We ran RPBE//rev-vdW-DF2 on CCHCHCCHCC* dissociation into CHCHC* and CCHCC* on Ru(10-15) (remark: not checked against measurements) and found that its energy change of the surface reaction, each species adsorbed on its own is 0.04 eV.

We ran optB88-vdW//rev-vdW-DF2 on the BH₃* + F* → BH₂* + HF* step on the (111) surface of Rh (remark: not checked against measurements) and found that its energy change of the surface reaction, each species adsorbed on its own is 0.07 eV.

When CH₃F* dissociation to CH₃* + F* at the (110) surface of molybdenum is calculated with optB88-vdW//rev-vdW-DF2 (remark: not checked against measurements), the energy change of the surface reaction, each species adsorbed on its own is -2.24 eV.

We ran r²SCAN+rVV10//rev-vdW-DF2 on the reaction Ta(NH3)* → Ta(NH2)* + H* on N-terminated ε-TaN(10-11) (remark: this method puts whole depositions too far uphill) and found that its energy change of the surface reaction, each species adsorbed on its own is -1.56 eV.

We ran rev-vdW-DF2 on the reaction chain-C6* → CCCCC* + C* on Si-terminated tetragonal MoSi2(112) (chain-C6: a chain of bare carbon atoms) (remark: not checked against measurements; the surface itself rearranges) and found that its energy change of the surface reaction, each species adsorbed on its own is 0.84 eV.

We ran optB88-vdW//rev-vdW-DF2 on the SiI* + H* → HI* + Si* step on the Si-terminated (112) facet of tetragonal WSi₂ (remark: not checked against measurements) and found that its energy change of the surface reaction, each species adsorbed on its own is 1.43 eV.

When the reaction Al(CH3CH(CH2)CH3)(iPr-amd)* → Al(iPr-amd)* + CH3CH(CH2)CH3* on Al/Ni-terminated NiAl(110) (iPr-amd: N,N'-diisopropylacetamidinate) is calculated with rev-vdW-DF2 (remark: this method puts whole depositions too far uphill), the energy change of the surface reaction, each species adsorbed on its own is 0.42 eV.

We ran RPBE//rev-vdW-DF2 on the surface reaction AlCl₂F* → AlCl₂* + F* on the Al-terminated γ-TiAl(110) surface (remark: this method puts whole depositions too far uphill) and found that its energy change of the surface reaction, each species adsorbed on its own is 0.39 eV.

We ran rev-vdW-DF2//r²SCAN+rVV10 on the etch step (*Si)2(*SiH)SiF + HF(g) → (*Si)(*SiH)SiF2 + *SiH (HF breaking the Si-Si back bond; doped with As; As in place of a subsurface Si, two bonds from the site) on Si(100)-(2×1), with one H on each dimer atom (1.18 nm² cell) (remark: not checked against measurements; a state is metallic, and so sensitive to the k-mesh; for very heavy doping, and the dopant's effect is uncertain by about 0.1 eV) and found that its relative energy of the product (separated reactants = 0) is -0.63 eV.

We ran HSE06-D3(BJ)//r²SCAN+rVV10 on the ligand transfer Cl* + H(Me2amd) → Me2amd* + HCl (Me2amd = N,N'-dimethylacetamidinate), which hands Me2amd to a top Zn atom (originally bonded to 4 Cl) on δ-ZnCl2(100) (1.82 nm² cell) (remark: not checked against measurements; other bonds change too; the product has a lower form) and found that its ΔEr from isolated reactants to desorbed products is 1.65 eV.

When the decomposition of adsorbed SiHCl to adsorbed SiH and adsorbed Cl on silicon-terminated HfSi(210) (indexed with b < c < a) is calculated with RPBE//rev-vdW-DF2 (remark: not checked against measurements), the energy change of the surface reaction, each species adsorbed on its own is -0.19 eV.

When the step RuO₃(OH)* + H* → RuO₃* + H₂O* on RuAl(100) with Al termination is calculated with r²SCAN+rVV10//rev-vdW-DF2 (remark: this method puts whole depositions too far uphill), the energy change of the surface reaction, each species adsorbed on its own is 1.08 eV.

When the etch step *ZrCl + *O + HCl(g) → *ZrCl-Cl + *O-H (HCl splitting its H-Cl bond; once the site has reacted with 1 HCl) on bare monoclinic ZrO2(-111) (1.33 nm² cell) is calculated with r²SCAN+rVV10 (remark: not checked against measurements), the energy of reaction, separated reactants to product is -0.84 eV.

When the reaction AlHMe2 → AlMe2* + H* (AlHMe2 = hydridodimethylaluminium) on clean (100)-oriented TiN surface (slab cell with a surface area of 1.16 nm²) is calculated with r²SCAN+rVV10 (remark: not checked against measurements; a structure isn't fully relaxed), the reaction energy from the separated reactants to the adsorbed products is -1.10 eV.

When the reaction Al(N(CH3)2)I2* → Al(N(CH3)2)I* + I* on Al-terminated Al3Ti(110) is calculated with rev-vdW-DF2 (remark: this method puts whole depositions too far uphill), the energy change of the surface reaction, each species adsorbed on its own is 0.03 eV.

When the reaction CH3O3S* → CH3O2S* + O* at a full inhibitor layer of methanesulfonic acid (bound by MeSO3H → CH3SO3* + ½ H2; 5.4 per nm²) on bare Cu(111) (1.48 nm² cell) is calculated with optB88-vdW//r²SCAN+rVV10 (remark: r2SCAN+rVV10 missed its lab check on layers' densities and losses; other bonds change too; the initial surface has a lower form; the products may lie far above their lowest places), the reaction energy ΔE, products in the adsorbed state is 0.65 eV.

We ran rev-vdW-DF2 on SiClCH₃(ads) → CH₃(ads) + SiCl(ads) on NbSi₂(10-12) with Si termination (remark: not checked against measurements) and found that its energy change of the surface reaction, each species adsorbed on its own is -0.55 eV.

When CHCHCCHCH* → CHCHC* + C₂H₂* over Ni-terminated δ-Ni₂Si (100) (b < a < c) is calculated with r²SCAN+rVV10//rev-vdW-DF2 (remark: not checked against measurements), the energy change of the surface reaction, each species adsorbed on its own is 0.32 eV.

We ran rev-vdW-DF2 on the reaction Mo(NH3)(Cp)* → Mo(Cp)* + NH3* on Mo/N-terminated β-Mo2N(001) (remark: this method puts whole depositions too far uphill; the program warned about an electronic state) and found that its energy change of the surface reaction, each species adsorbed on its own is -0.63 eV.

When the decomposition of chemisorbed or physisorbed AlClI to surface-bound AlI and Cl on Al/Sc-terminated Al₃Sc(111) is calculated with rev-vdW-DF2 (remark: this method puts whole depositions too far uphill), the energy change of the surface reaction, each species adsorbed on its own is -0.06 eV.

When the dissociation of SiH₂N(C(CH₃)(NCH₃))(CH₃)* into SiHN(C(CH₃)(NCH₃))(CH₃)* and H* on the Si-terminated (011) surface of MnP-type RhSi (axes b < a < c) is calculated with optB88-vdW//rev-vdW-DF2 (remark: not checked against measurements), the energy change of the surface reaction, each species adsorbed on its own is -0.26 eV.

We ran rev-vdW-DF2//r²SCAN+rVV10 on the reaction Mo(C6H6)* + H2 → Mo(H2)* + C6H6 (with the co-reactant's H-H bond parted) on amorphous Al2O3 with 7.2 OH per nm², carrying the product of Mo(C6H6)2 → Mo(C6H6)* + C6H6 (1.11 nm² cell) (remark: not checked against measurements; one patch of a glass that a learned potential made; the precursor's own reaction is doubtful; the slab has a lower form) and found that its overall energy change of reaction from isolated reactants to isolated products is 1.64 eV.

When the reaction SiCl2* → SiCl* + Cl* on Ru/Si-terminated CsCl-type RuSi(110) is calculated with rev-vdW-DF2 (remark: not checked against measurements), the energy change of the surface reaction, each species adsorbed on its own is 0.42 eV.

When the etch step *CoBr + *Br → CoBr2(g) (the Co is an adatom, and takes Br from the terrace) on Co(0001) with 1.2 Br per nm² on its terrace (0.84 nm² cell) is calculated with rev-vdW-DF2//r²SCAN+rVV10 (remark: not checked against measurements; the open-shell product is less sure), the reaction energy to the separated products is 3.39 eV and the desorption energy of the gaseous reaction product is 3.34 eV.

We ran rev-vdW-DF2//r²SCAN+rVV10 on the reaction N-H* + HfCp(NMe2)3 → N-Hf(C5H5)(NMe2)2* + HNMe2 (HfCp(NMe2)3 = (cyclopentadienyl)tris(dimethylamido)hafnium) on a-Si₃N₄ with 4.3 F/nm² and 4.3 NH/nm² (slab cell with a surface area of 1.16 nm²) (remark: not checked against measurements; its edge-sharing tetrahedra may be unusually reactive; one patch of a glass that a learned potential made; the slab has a lower form) and found that its E(separated products) − E(separated reactants), with the surface annealed is -0.79 eV.

When the reaction RuO2(OH)(μ-O)* + H2 → (RuO2(OH)(μ-O)·H2)* (with its H-H bond parted) on methylated amorphous SiO2 (a model of SiOCH), with 2.8 Si-CH3 and 1.4 OH per nm², carrying the product of C-H* + RuO4 → C-(RuO4·H)* (slab cell with a surface area of 1.45 nm²) is calculated with HSE06-D3(BJ)//r²SCAN+rVV10 (remark: not checked against measurements; one patch of a glass that a learned potential made; the slab may have a lower form), the ΔE_rxn (separated reactants → adsorbed products, surface annealed) is -2.41 eV.

When the reaction Si-H + H2O → Si-OH + H2 of one molecule with one Si-H bond in hydrogenated amorphous silicon carbonitride (SiCN:H) with 21% H (modelled as Si46N32C26H28) (at one 1.49 Å bond picked as typical, with the attacked Si bonded to 1 H, 1 N and 2 C, and the leaving H to 1 Si) is calculated with r²SCAN+rVV10 (remark: this method missed its lab check on reaction energies; the glass is a bond-switching model; other bonds change too; this glass's gap and easiest reactions may be those of defects), the E(reacted glass) + E(gas-phase by-product) − E(pristine glass) − E(gas-phase reactant) is -0.95 eV.

When SiBrCl₃_ad → SiBrCl₂_ad + Cl_ad on TiSi₂(021) (C49 phase, Si termination, axes b > c > a) is calculated with optB88-vdW//rev-vdW-DF2 (remark: not checked against measurements), the energy change of the surface reaction, each species adsorbed on its own is -1.17 eV.

When the elementary step SiCl₂F₂* + * → SiCl₂F* + F* on Mo₅Si₃(110) with Si termination is calculated with rev-vdW-DF2 (remark: not checked against measurements), the energy change of the surface reaction, each species adsorbed on its own is -0.61 eV.

We ran r²SCAN+rVV10//rev-vdW-DF2 on CHNH* dissociation to CNH* + H* at the (110) surface of tungsten (remark: not checked against measurements) and found that its energy change of the surface reaction, each species adsorbed on its own is -0.11 eV.

When the surface reaction SiOCH₃* → CH₃O* + Si* on the Si-terminated TaSi₂(10-12) surface is calculated with rev-vdW-DF2 (remark: not checked against measurements), the energy change of the surface reaction, each species adsorbed on its own is -0.17 eV.

We ran rev-vdW-DF2//r²SCAN+rVV10 on the reaction Sb (adatom) + Si (top layer) → Sb (top layer) + Si (adatom) (an adatom's exchange into the top layer) on bare silicon (001) wafer surface, 2×1 reconstructed (lateral cell area of 2.36 nm²) (remark: not checked against measurements; a bare dimer is flat rather than buckled in some state) and found that its ΔEr (product at best site found) is -0.28 eV.